Simulation summary

With r²SCAN, we obtain for LaIrPF (space group P4/nmm) a Vzz at the Ir nucleus of -10.4 ×10²¹ V/m² and an EFG asymmetry parameter η at the Ir site of 0.00.